| Formula | Symmetry | System | Functional | Remark | Result |
|---|---|---|---|---|---|
| MoPt2Si3 | Pmc21 | neutral Pt-site vacancy (10-fold site), 24-atom supercell | GGA-PBEsol | - | density of states within about 0.4 eV of the Fermi level 0.264 states/eV per atom |
| Fe5Pt3 | Cmmm | - | DFT-LDA | - | density of states within about 0.4 eV of the Fermi level 1.000 states/eV per atom; spin polarisation near the Fermi level -46.87 %; largest spin moment on one atom 2.814 μB |
| L12 Ni3Sn | Pm-3m | (111) face, 4.2-Å-thick slab | r²SCAN | - | mean distance to the nearest neighbour 2.470 Å; distance between the film's outermost nuclei 2.628 Å; shortest distance between two atoms 2.414 Å |
| MoNiB2 | Pnma | neutral Ni-on-Mo antisite, 32-atom cell, from the pure elements | PET-OMat-S (machine-learned potential) | - | defect formation energy 1.6 eV |
| MgTaN2 | I41/amd | - | r²SCAN | - | lattice constant a 4.287 Å; lattice constant c 8.846 Å |
| lacunar spinel V4GeSe8 | F-43m | - | GGA-PBEsol | - | elastic constant C44 48.22 GPa; largest spin moment on one atom 0.970 μB; Poisson's ratio (Hill average) 0.248; longitudinal speed of sound in a polycrystal 4.623 km/s; transverse speed of sound in a polycrystal 2.678 km/s; elastic Debye temperature 329.0 K |
| Pt4Ni5 | - | (100) film, about 8 Å thick ({110} on the underlying cubic axes), with Co for the outermost Ni | r²SCAN | - | density of states within about 0.2 eV of the Fermi level 0.920 states/eV per atom; spin polarisation near the Fermi level -66.06 %; largest spin moment on one atom 2.239 μB |
| LaYCu2Si2 | P-3m1 | (11-20) face, 4.1-Å-thick slab | PET-OMat-S (machine-learned potential) | doubtful: the cells may differ in a second way, such as a distortion that only some of them made, so their differences needn't come from the stated change | surface energy 1.2 J/m² |